Calculated properties

MACE-MPA-0 (machine-learned potential) gives ordered Ga0.75Al0.25Sb0.75As0.25 (Cm) a bulk modulus of 51 GPa.
PET-OMAD-S (machine-learned potential) predicts that ZnBaOTe (P63mc) has a bulk modulus of 45 GPa.
PET-OMat-S (machine-learned potential) gives ordered Ta0.5Nb0.5Co2B2 (Cmmm) a bulk modulus of 274 GPa.
HSE06 gives intermetallic Cu3Zn2Al (Cmmm) a bulk modulus of 115 GPa.
LDA predicts that half-Heusler BiCoHf (F-43m) has a bulk modulus of 149 GPa.
rVV10 predicts that the hafnium zirconium tin selenide HfZrSnSe6 (P312) has a bulk modulus of 35 GPa.
PET-OMAD-S (machine-learned potential) gives ordered Rb0.5Li0.5GaS2 (I-4) a bulk modulus of 32 GPa.
Stillinger-Weber (force field) gives Zn6SeTe5 (P3m1) a bulk modulus of 59 GPa.
PBEsol gives V3Mo3Au2 (R32) a bulk modulus of 234 GPa.
MACE-MPA-0 (machine-learned potential) predicts that Ca6Se3TeS2 (C2/m) has a bulk modulus of 48 GPa.
r²SCAN gives Mg2NiAg (Fm-3m) a bulk modulus of 84 GPa.
PET-MAD-S 1.6 (machine-learned potential) predicts that Ta2CSi (Pmc21) has a bulk modulus of 182 GPa.
PBEsol predicts that Sc2Sr2O2S3 (C2/m) has a bulk modulus of 58 GPa.
PBEsol gives SiGe9 (Cm) a bulk modulus of 70 GPa.
B3LYP predicts that In2Ag2GeO6 (C2/m) has a bulk modulus of 96 GPa.
HSE06 predicts that intermetallic NiAu2 (I4/mmm) has a bulk modulus of 160 GPa.
SevenNet-0 (machine-learned potential) predicts that intermetallic Ni3Ag2Bi (P-6m2) has a bulk modulus of 96 GPa.
PET-OMat-S+D3(BJ) (machine-learned potential) gives Hg7Se5Te2 (R3m) a bulk modulus of 44 GPa.
rigid-ion Morse (force field) gives the barium strontium zirconium oxide Ba5SrZrO8 (Immm) a bulk modulus of 59 GPa.
PBEsol predicts that La2Zn2Sn (Immm) has a bulk modulus of 62 GPa.
PBE0 predicts that the potassium yttrium ruthenium hydride KYRuH6 (F-43m) has a bulk modulus of 64 GPa.
PBEsol predicts that Hf4CO3 (Pm-3m) has a bulk modulus of 229 GPa.
PET-OMAD-S+D3(BJ) (machine-learned potential) gives InGaS2 (Cm) (remark: doubtful: it relaxed to a cell whose proportions differ from the given one's by over 8%) a bulk modulus of 50 GPa.
MACE-MPA-0 (machine-learned potential) predicts that the magnesium rhodium gallium silicide Mg2Rh4GaSi (P4/mmm) has a bulk modulus of 169 GPa.
WC gives ordered Mg0.5Cd0.5S0.25Te0.75 (Cm) a bulk modulus of 45 GPa.
PBEsol predicts that LiCaZrAu (F-43m) has a bulk modulus of 69 GPa.
PBEsol predicts that the scandium zinc rhodium oxide ScZnRhO4 (Imma) has a bulk modulus of 177 GPa.
PBEsol predicts that B3NP2 (Imm2) has a bulk modulus of 207 GPa.
r²SCAN predicts that the yttrium aluminum oxide Y3AlO (Pm-3m) has a bulk modulus of 89 GPa.
PBEsol predicts that the tantalum nickel phosphide TaNiP (P-6m2) has a bulk modulus of 245 GPa.
MACE-MPA-0 (machine-learned potential) predicts that copper thiogallate (R-3m) has a bulk modulus of 71 GPa. Experimentally, CuGaS2 (gallite, I-42d) has a bulk modulus of 96 GPa (isothermal, static compression).
WC predicts that the lithium magnesium mercury arsenide LiMgHgAs (F-43m) has a bulk modulus of 58 GPa.